{"formula": "Si(111), with one OH on each top Si atom", "case": "ordered monolayer of the silanetriol C18H40O3Si (O-H* + R-Si(OH)3 → O-Si(OH)2R* + H2O, R = octadecyl), grafting density 3.91 molecules/nm², 2 per simulation cell", "xc": "rev-vdW-DF2", "remark": "not checked against measurements; the silanes aren't cross-linked", "monolayer formation energy per molecule from the uncoated substrate and the vapor (negative values favorable) [eV]": -2.24, "areal reaction energy ΔE/A (uncoated surface and gas as reference, ΔE < 0 favorable) [eV/nm²]": -8.7}